DFT results

When Ru substituting for Ni at the Σ5 (310)[001] symmetric tilt grain boundary in NiAl with the CsCl structure (one segregated atom for every 0.78 nm² of boundary) is calculated with RPBE (remark: not checked against measurements), the segregation energy from a substitutional site in bulk NiAl (negative if bound) (most stable site) is -0.30 eV.